Relaxed structures from a DFT study of In on Al's site at the perfect basal screw dislocation in AlN (P63mc)

They can include metastable forms and reference structures, such as a clean host or a free molecule. Learned potentials proposed many of the starting structures, and made any amorphous part.

The defect in the dipole's cell (Al287InN288, charge -1, net moment 1 μB), relaxed in r2SCAN:
576
Lattice="16.2484 -14.9327 1.5532 16.1962 14.9327 -1.5536 0 0 12.4276" pbc="T T T"
N 22.72 7.177 -0.639
Al 10.13 7.758 -0.608
Al 22.727 5.275 -0.545
Al 20.929 7.769 -0.467
Al 11.943 10.222 -0.461
N 20.925 4.706 -0.363
Al 11.942 5.275 -0.389
N 11.927 7.17 -0.444
N 17.322 7.179 -0.363
Al 15.528 7.765 -0.361
N 15.531 9.659 -0.364
N 20.933 9.669 -0.45
Al 17.323 10.255 -0.355
N 15.535 4.684 -0.28
Al 17.326 5.284 -0.288
N 17.322 12.15 -0.287
Al 15.526 12.74 -0.267
N 11.927 2.184 -0.162
Al 20.902 2.805 -0.217
N 17.317 2.196 -0.115
Al 15.529 2.787 -0.129
N 15.557 -0.298 0.119
Al 17.343 0.298 0.092
N 20.911 -0.311 0.152
Al 11.959 0.282 0.161
Al 22.679 0.305 0.208
N 3.776 2.198 0.183
Al 29.066 2.802 0.189
Al 15.561 -2.196 0.264
N 25.381 2.199 0.316
N 11.964 -2.8 0.36
Al 20.952 -2.206 0.361
N 10.2 -0.315 0.355
N 22.731 -2.817 0.544
Al 10.177 -2.201 0.508
Al 7.442 2.78 0.515
N 10.165 -5.268 0.633
Al 22.754 -4.698 0.595
N 7.441 4.675 0.576
Al 25.452 5.273 0.623
N 26.383 -5.278 0.912
Al 6.533 -4.672 0.942
N 26.516 -0.441 0.896
Al 9.225 5.265 0.946
N 9.215 7.162 0.929
Al 23.641 7.767 0.888
N 6.52 -2.772 0.967
Al 26.409 -2.262 0.967
N 23.656 4.692 0.998
Al 23.665 2.787 1.05
N 20.015 7.188 1.101
Al 12.837 7.754 1.119
N 12.842 9.639 1.104
Al 20.022 10.254 1.12
N 28.205 -2.837 1.186
Al 4.729 -2.201 1.177
N 9.178 2.179 1.235
N 12.846 4.681 1.192
Al 20.016 5.292 1.188
N 14.631 7.169 1.193
Al 18.223 7.771 1.182
N 18.226 9.667 1.19
Al 14.628 10.25 1.189
Al 6.482 0.317 1.307
N 18.224 4.694 1.271
Al 14.638 5.275 1.258
N 14.63 12.145 1.27
Al 18.222 12.739 1.275
N 4.72 -0.304 1.376
N 31.781 -0.294 1.437
Al 28.165 0.293 1.355
N 14.626 2.191 1.441
N 19.999 2.198 1.381
Al 12.839 2.787 1.377
Al 18.219 2.795 1.415
Al 1.118 0.301 1.463
N 14.664 -12.73 1.671
Al 18.243 -12.137 1.7
N 12.874 -0.308 1.73
N 18.244 -0.296 1.671
Al 14.652 0.291 1.655
Al 20.031 0.304 1.676
N 28.168 2.206 1.72
N 18.261 -10.238 1.841
N 14.662 -2.789 1.834
Al 18.257 -2.194 1.828
N 23.534 -0.365 1.831
Al 4.683 2.801 1.778
N 12.888 -10.233 1.917
Al 14.672 -9.648 1.855
Al 20.051 -9.646 1.925
N 14.666 -7.751 1.917
Al 18.259 -7.163 1.929
N 18.26 -5.268 1.917
Al 14.663 -4.684 1.917
N 20.047 -2.786 1.923
Al 12.868 -2.205 1.886
Al 9.222 0.265 1.9
N 6.438 2.17 1.936
N 20.051 -7.755 2.012
Al 12.867 -7.167 1.993
N 12.871 -5.273 2.003
Al 20.057 -4.682 1.985
Al 26.362 2.784 1.97
N 9.237 -2.784 2.107
Al 23.649 -2.214 2.11
N 26.406 4.708 2.097
Al 6.507 5.264 2.117
N 9.235 -7.753 2.179
Al 23.671 -7.174 2.225
N 23.677 -5.272 2.185
Al 9.249 -4.689 2.206
N 7.452 -5.261 2.469
Al 25.471 -4.67 2.451
N 25.463 -2.76 2.526
Al 7.455 -2.197 2.51
N 10.156 4.674 2.547
N 22.714 7.191 2.459
Al 10.13 7.759 2.497
Al 22.712 5.294 2.556
Al 20.927 7.774 2.637
Al 11.934 10.236 2.646
N 3.818 -2.783 2.729
N 7.502 -0.3 2.715
In 25.48 0.341 2.68
N 20.916 4.706 2.738
Al 11.941 5.275 2.718
N 11.926 7.169 2.665
N 17.323 7.18 2.744
Al 15.529 7.766 2.746
N 15.531 9.66 2.742
N 20.93 9.672 2.657
Al 29.078 -2.2 2.767
N 22.682 2.191 2.756
Al 10.152 2.789 2.775
N 15.536 4.685 2.827
Al 17.327 5.284 2.818
Al 17.323 10.255 2.751
N 17.321 12.151 2.82
Al 15.526 12.741 2.839
N 29.072 -0.3 2.924
N 11.927 2.183 2.944
Al 20.915 2.806 2.89
N 2.026 -0.296 2.989
Al 3.807 0.306 2.977
Al 30.857 0.297 3.003
N 17.318 2.198 2.992
Al 15.53 2.788 2.977
N 17.344 -12.733 3.23
Al 15.551 -12.139 3.247
N 15.558 -0.297 3.226
Al 17.344 0.3 3.2
N 20.925 -0.294 3.288
Al 11.958 0.281 3.267
Al 22.698 0.329 3.321
N 3.775 2.197 3.289
Al 29.052 2.804 3.299
N 15.569 -10.24 3.395
Al 17.358 -9.648 3.402
N 17.354 -2.782 3.391
Al 15.561 -2.195 3.371
N 20.959 -10.234 3.478
Al 11.975 -9.644 3.499
N 17.359 -7.752 3.474
Al 15.564 -7.164 3.471
N 15.566 -5.269 3.471
Al 17.359 -4.678 3.462
N 11.962 -2.805 3.466
Al 20.957 -2.191 3.477
N 10.2 -0.317 3.461
N 11.965 -7.745 3.553
Al 20.962 -7.17 3.58
N 20.964 -5.274 3.556
Al 11.958 -4.701 3.564
Al 10.176 -2.204 3.615
N 25.376 2.653 3.632
Al 7.442 2.781 3.621
Al 10.152 -7.199 3.732
N 10.163 -5.284 3.742
Al 22.758 -4.677 3.715
N 22.743 -2.783 3.68
N 7.441 4.676 3.681
Al 25.438 5.151 3.737
N 22.754 -7.77 3.752
N 26.383 -5.277 4.019
N 9.214 7.163 4.035
Al 23.65 7.737 3.997
Al 6.535 -4.683 4.051
N 6.521 -2.779 4.074
N 23.583 4.772 4.125
Al 9.225 5.265 4.052
Al 26.407 -2.193 4.17
Al 23.628 2.878 4.205
N 20.018 7.19 4.209
Al 12.835 7.76 4.225
N 12.839 9.649 4.209
Al 20.02 10.255 4.226
N 28.191 -2.813 4.296
Al 4.73 -2.204 4.283
N 9.177 2.178 4.341
N 12.847 4.68 4.298
Al 20.021 5.294 4.297
N 14.63 7.172 4.3
Al 18.224 7.771 4.289
N 18.225 9.666 4.296
Al 14.629 10.25 4.296
Al 6.482 0.316 4.413
N 18.226 4.698 4.38
Al 14.638 5.277 4.364
N 14.633 12.144 4.377
Al 18.223 12.74 4.381
N 26.494 -0.353 4.485
N 4.72 -0.306 4.481
N 31.777 -0.293 4.539
Al 28.2 0.314 4.534
N 14.626 2.191 4.548
N 20 2.211 4.49
Al 12.839 2.786 4.483
Al 18.219 2.8 4.521
Al 1.116 0.301 4.566
N 14.65 -12.734 4.785
Al 18.242 -12.136 4.805
N 12.874 -0.309 4.836
N 18.244 -0.292 4.781
Al 14.652 0.29 4.762
Al 20.027 0.318 4.791
N 18.261 -10.238 4.947
N 14.662 -2.788 4.941
Al 18.257 -2.191 4.936
N 28.152 2.218 4.859
Al 4.683 2.8 4.883
N 12.877 -10.23 5.038
Al 14.666 -9.648 4.964
Al 20.051 -9.645 5.031
N 14.667 -7.751 5.024
Al 18.259 -7.163 5.035
N 18.261 -5.268 5.024
Al 14.663 -4.683 5.023
N 20.046 -2.784 5.03
Al 12.867 -2.207 4.991
N 23.723 -0.284 5.036
Al 9.222 0.264 5.006
N 6.437 2.17 5.042
N 20.053 -7.752 5.117
Al 12.869 -7.163 5.097
N 12.873 -5.27 5.109
Al 20.057 -4.679 5.091
Al 26.385 2.892 5.131
N 9.237 -2.787 5.212
Al 23.679 -2.181 5.242
Al 6.506 5.262 5.223
N 9.238 -7.802 5.291
Al 23.668 -7.178 5.331
N 23.672 -5.281 5.293
Al 9.247 -4.694 5.309
N 26.404 4.771 5.316
N 7.454 -5.276 5.577
Al 25.466 -4.69 5.56
Al 7.455 -2.198 5.614
N 22.713 7.206 5.593
Al 10.132 7.755 5.605
N 25.447 -2.804 5.653
N 10.157 4.673 5.653
Al 22.706 5.313 5.686
Al 20.923 7.779 5.748
N 3.818 -2.782 5.836
N 7.502 -0.3 5.821
Al 11.942 5.275 5.824
N 11.928 7.168 5.77
N 15.532 9.66 5.849
N 20.929 9.676 5.764
Al 11.932 10.241 5.752
Al 29.088 -2.189 5.878
Al 25.453 0.299 5.91
N 22.658 2.202 5.868
Al 10.152 2.788 5.881
N 15.536 4.686 5.934
N 20.914 4.718 5.861
Al 17.327 5.285 5.926
N 17.323 7.181 5.851
Al 15.529 7.767 5.853
Al 17.324 10.255 5.858
N 17.324 12.15 5.927
Al 15.53 12.741 5.948
Al 20.904 2.82 6.007
N 2.025 -0.295 6.093
N 29.124 -0.295 6.058
Al 3.807 0.305 6.082
Al 30.887 0.302 6.122
N 11.927 2.182 6.05
N 17.317 2.2 6.099
Al 15.529 2.789 6.084
N 17.345 -12.734 6.335
N 15.557 -0.297 6.333
Al 17.342 0.302 6.308
Al 15.555 -12.138 6.351
N 20.94 -0.296 6.387
Al 11.958 0.28 6.373
Al 22.704 0.339 6.442
N 3.776 2.196 6.395
Al 29.075 2.805 6.414
N 15.57 -10.239 6.501
Al 17.359 -9.647 6.508
N 17.353 -2.783 6.497
Al 15.561 -2.195 6.477
N 20.958 -10.235 6.584
Al 11.982 -9.622 6.627
N 17.359 -7.752 6.581
Al 15.564 -7.163 6.578
N 15.566 -5.268 6.578
Al 17.359 -4.678 6.568
N 11.963 -2.805 6.574
Al 20.956 -2.194 6.582
N 10.2 -0.317 6.566
N 25.405 2.201 6.634
N 11.97 -7.731 6.662
Al 20.962 -7.169 6.687
N 20.965 -5.272 6.662
Al 11.958 -4.701 6.671
Al 10.177 -2.204 6.719
Al 7.443 2.779 6.727
Al 10.152 -7.196 6.82
N 10.163 -5.282 6.846
Al 22.759 -4.674 6.819
N 22.742 -2.776 6.783
N 7.441 4.673 6.787
N 22.753 -7.773 6.859
Al 25.443 5.309 6.867
N 26.387 -5.285 7.126
N 9.213 7.158 7.141
Al 23.636 7.782 7.113
Al 6.534 -4.681 7.152
N 6.521 -2.777 7.179
Al 26.398 -2.19 7.241
N 23.654 4.71 7.219
Al 9.225 5.262 7.159
Al 23.665 2.807 7.292
N 20.015 7.193 7.32
Al 12.835 7.761 7.33
N 12.839 9.652 7.313
Al 20.022 10.255 7.335
N 28.185 -2.801 7.4
Al 4.731 -2.204 7.389
N 26.432 -0.312 7.425
N 9.178 2.177 7.447
N 12.847 4.679 7.405
Al 20.014 5.299 7.41
N 14.63 7.172 7.406
Al 18.222 7.773 7.398
N 18.226 9.668 7.404
Al 14.63 10.249 7.402
Al 6.482 0.316 7.519
N 18.224 4.698 7.489
Al 14.637 5.277 7.471
N 14.634 12.143 7.483
Al 18.226 12.739 7.488
N 4.721 -0.305 7.587
Al 28.185 0.296 7.618
N 19.994 2.205 7.598
Al 12.838 2.785 7.589
Al 18.215 2.799 7.63
N 31.792 -0.295 7.654
Al 1.126 0.301 7.677
N 14.625 2.191 7.654
N 14.666 -12.731 7.894
Al 18.243 -12.137 7.911
N 12.873 -0.307 7.942
N 18.246 -0.294 7.884
Al 14.65 0.291 7.868
Al 20.03 0.313 7.894
N 14.662 -2.788 8.047
Al 18.255 -2.193 8.042
N 28.157 2.203 7.952
Al 4.684 2.8 7.99
N 12.891 -10.232 8.149
N 18.261 -10.238 8.053
Al 14.675 -9.646 8.074
Al 20.051 -9.645 8.137
N 14.667 -7.75 8.133
Al 18.259 -7.163 8.141
N 18.26 -5.269 8.13
Al 14.663 -4.683 8.13
N 20.043 -2.786 8.134
Al 12.867 -2.204 8.097
N 23.719 -0.287 8.131
Al 9.223 0.263 8.113
N 6.438 2.17 8.149
N 20.052 -7.753 8.223
Al 12.869 -7.161 8.21
N 12.871 -5.269 8.22
Al 20.056 -4.681 8.197
Al 26.379 2.814 8.162
N 9.239 -2.783 8.318
Al 23.677 -2.188 8.345
Al 6.506 5.26 8.329
N 9.23 -7.731 8.414
Al 23.669 -7.179 8.436
N 23.675 -5.28 8.395
Al 9.25 -4.687 8.413
N 26.38 4.703 8.366
N 7.45 -5.25 8.69
Al 25.469 -4.687 8.659
N 25.454 -2.793 8.739
Al 7.455 -2.198 8.72
N 22.719 7.183 8.69
Al 10.132 7.75 8.708
N 10.156 4.673 8.761
Al 22.724 5.281 8.78
N 3.82 -2.782 8.944
N 7.502 -0.3 8.928
Al 25.445 0.288 8.94
Al 11.942 5.273 8.93
N 11.929 7.165 8.875
Al 20.928 7.773 8.856
N 20.933 9.672 8.872
Al 11.931 10.238 8.859
Al 29.087 -2.195 8.986
N 22.663 2.187 8.964
Al 10.152 2.788 8.989
N 15.534 4.685 9.041
N 20.925 4.71 8.961
Al 17.325 5.285 9.034
N 17.322 7.18 8.959
Al 15.529 7.766 8.96
N 15.532 9.659 8.955
Al 17.324 10.254 8.966
N 17.326 12.149 9.033
N 29.108 -0.302 9.147
Al 20.908 2.81 9.109
Al 15.532 12.74 9.054
N 2.033 -0.296 9.202
Al 3.811 0.306 9.19
Al 30.879 0.297 9.224
N 11.927 2.183 9.158
N 17.313 2.198 9.205
Al 15.527 2.789 9.19
N 17.35 -12.733 9.444
N 15.555 -0.298 9.439
Al 17.339 0.3 9.411
Al 15.562 -12.137 9.462
N 20.939 -0.302 9.488
Al 11.958 0.282 9.481
N 3.779 2.197 9.503
Al 29.066 2.795 9.518
N 15.575 -10.24 9.61
Al 17.362 -9.647 9.616
N 17.351 -2.784 9.602
Al 15.56 -2.195 9.584
Al 22.706 0.325 9.55
N 20.958 -10.236 9.69
Al 11.971 -9.644 9.724
N 17.36 -7.752 9.688
Al 15.565 -7.163 9.686
N 15.565 -5.269 9.685
Al 17.358 -4.68 9.675
N 11.964 -2.797 9.681
Al 20.954 -2.2 9.687
N 10.2 -0.314 9.675
N 25.401 2.192 9.682
N 11.957 -7.745 9.77
Al 20.961 -7.173 9.792
N 20.963 -5.277 9.767
Al 11.963 -4.689 9.78
Al 10.177 -2.201 9.827
Al 7.443 2.781 9.835
Al 10.159 -7.159 9.941
Al 22.757 -4.683 9.922
N 22.739 -2.786 9.88
N 7.441 4.677 9.896
N 22.752 -7.777 9.962
N 10.166 -5.262 9.957
Al 25.445 5.283 9.953
N 26.387 -5.292 10.225
N 9.216 7.16 10.249
Al 23.64 7.769 10.214
Al 6.532 -4.669 10.265
N 6.52 -2.77 10.289
Al 26.392 -2.203 10.334
N 23.658 4.694 10.32
Al 9.226 5.263 10.267
N 26.423 -0.322 10.437
Al 23.671 2.789 10.397
N 20.017 7.189 10.424
Al 12.836 7.755 10.435
N 12.842 9.642 10.416
Al 20.022 10.254 10.442
N 28.183 -2.805 10.508
Al 4.729 -2.2 10.498
N 12.846 4.68 10.513
Al 20.019 5.294 10.513
N 14.63 7.17 10.514
Al 18.223 7.771 10.504
N 18.226 9.666 10.511
Al 14.63 10.248 10.508
Al 6.482 0.318 10.627
N 9.178 2.179 10.555
N 18.226 4.697 10.594
Al 14.637 5.275 10.579
N 14.637 12.14 10.587
Al 18.223 12.739 10.596
N 4.721 -0.303 10.697
Al 28.174 0.28 10.716
N 19.99 2.202 10.697
Al 12.838 2.786 10.697
Al 18.214 2.798 10.734
N 31.796 -0.296 10.752
Al 1.127 0.301 10.78
N 14.625 2.191 10.762
N 14.661 -12.734 10.997
Al 18.247 -12.136 11.02
N 18.239 -0.297 10.986
Al 14.652 0.291 10.976
Al 20.021 0.308 10.992
Al 18.254 -2.195 11.147
N 12.874 -0.305 11.051
N 28.149 2.19 11.052
Al 4.684 2.801 11.098
N 12.882 -10.24 11.248
N 18.263 -10.238 11.161
Al 14.67 -9.649 11.178
Al 20.053 -9.646 11.244
N 14.664 -7.752 11.238
Al 18.259 -7.164 11.249
N 18.258 -5.271 11.236
Al 14.663 -4.684 11.238
N 14.662 -2.788 11.155
N 20.04 -2.793 11.237
Al 12.868 -2.201 11.206
N 23.705 -0.303 11.217
Al 9.223 0.265 11.221
Al 26.374 2.814 11.242
N 20.052 -7.755 11.33
Al 12.867 -7.165 11.314
N 12.871 -5.272 11.325
Al 20.055 -4.687 11.303
N 6.438 2.171 11.256
N 9.236 -2.778 11.427
Al 23.67 -2.206 11.445
N 26.386 4.701 11.447
Al 6.507 5.262 11.439
N 9.237 -7.748 11.508
Al 23.667 -7.189 11.54
N 23.669 -5.298 11.496
Al 9.248 -4.679 11.525
N 7.452 -5.259 11.793
Al 25.46 -4.708 11.755
N 25.438 -2.828 11.818
Al 7.454 -2.192 11.83
N 10.156 4.674 11.869
N 7.502 -0.296 12.037
Al 25.445 0.261 11.972
N 3.819 -2.783 12.051
Al 29.089 -2.194 12.094
N 22.647 2.173 12.06
Al 10.152 2.789 12.097
N 29.134 -0.303 12.233
N 2.027 -0.295 12.311
Al 3.808 0.307 12.299
Al 30.888 0.302 12.322
N 17.351 -12.733 12.549
Al 15.562 -12.136 12.565
N 15.574 -10.239 12.713
Al 17.362 -9.647 12.722
N 17.354 -2.784 12.711
N 20.959 -10.234 12.799
Al 11.973 -9.643 12.827
N 17.36 -7.752 12.795
Al 15.564 -7.164 12.792
N 15.566 -5.269 12.791
Al 17.359 -4.68 12.782
N 11.958 -7.745 12.874
Al 20.959 -7.175 12.901
N 20.958 -5.283 12.875
Al 11.962 -4.693 12.885
Al 10.158 -7.168 13.045
N 22.754 -7.772 13.075
